Computed values

Task: estimate the r2SCAN+rVV10 result for AuCuO4Se in P-1, no. 2.
Answer: maximum on-site magnetic moment 0.60 μB, saturation magnetisation μ_0M_s 0.00 T and energy of the lowest non-ferromagnetic order relative to the ferromagnetic state -36 meV per magnetic atom

Q: What does r²SCAN give for Al13Fe9Ge2 in P2/m, no. 10?
A: The maximum on-site magnetic moment is 1.17 μB, the saturation magnetisation μ_0M_s is 0.00 T, the magnitude of the spin polarization at the Fermi level is 0.00 % and the energy of the lowest non-ferromagnetic order relative to the ferromagnetic state is -25 meV per magnetic atom.

Task: estimate the r2SCAN+rVV10 result for Ag2InSbO6 in Fmmm.
Answer: maximum on-site magnetic moment 0.22 μB, saturation magnetisation μ_0M_s 0.00 T and energy of the lowest non-ferromagnetic order relative to the ferromagnetic state -10 meV per magnetic atom

Q: What does r²SCAN give for GaMnOs4 in P-3m1, no. 164?
A: The maximum on-site magnetic moment is 3.46 μB, the saturation magnetisation μ_0M_s is 0.00 T, the magnitude of the spin polarization at the Fermi level is 0.00 % and the energy of the lowest non-ferromagnetic order relative to the ferromagnetic state is -177.7 meV per magnetic atom.

Task: estimate the r²SCAN result for rutile FeO2.
Answer: maximum on-site magnetic moment 1.50 μB and saturation magnetisation μ_0M_s 0.89 T

Task: estimate the r2SCAN+rVV10 result for HgNbSe3 in P21.
Answer: maximum on-site magnetic moment 0.51 μB, saturation magnetisation μ_0M_s 0.00 T and energy of the lowest non-ferromagnetic order relative to the ferromagnetic state -9 meV per magnetic atom

Task: estimate the r2SCAN+rVV10 result for Nb3MnP4 in Pmm2 (remark: the magnetic order is undecided).
Answer: maximum on-site magnetic moment 2.61 μB, saturation magnetisation μ_0M_s 0.19 T, magnitude of the spin polarization at the Fermi level 65 % and energy of the lowest non-ferromagnetic order relative to the ferromagnetic state 0.0 meV per magnetic atom

Q: What does r2SCAN+rVV10 give for O7Ru2Ti in C2221, no. 20?
A: The maximum on-site magnetic moment is 1.08 μB and the saturation magnetisation μ_0M_s is 0.00 T.

Task: estimate the r2SCAN+U result for Ac2Cu2O5 in Pbam, no. 55.
Answer: maximum on-site magnetic moment 0.59 μB, saturation magnetisation μ_0M_s 0.00 T and energy of the lowest non-ferromagnetic order relative to the ferromagnetic state -154 meV per magnetic atom

Q: What does r2SCAN+U give for FeInMoO6 in P21, no. 4?
A: The maximum on-site magnetic moment is 3.89 μB, the saturation magnetisation μ_0M_s is 0.00 T and the energy of the lowest non-ferromagnetic order relative to the ferromagnetic state is -159 meV per magnetic atom.

Q: What does r²SCAN give for CaFeIn3O4 in Cm?
A: The maximum on-site magnetic moment is 2.91 μB and the magnitude of the spin polarization at the Fermi level is 21 %.

Q: What does r2SCAN+rVV10 give for CoNiTe3 in P-31m, no. 162 (remark: the magnetic order is undecided)?
A: The maximum on-site magnetic moment is 0.49 μB, the saturation magnetisation μ_0M_s is 0.00 T, the magnitude of the spin polarization at the Fermi level is 0.00 % and the energy of the lowest non-ferromagnetic order relative to the ferromagnetic state is -1.1 meV per magnetic atom.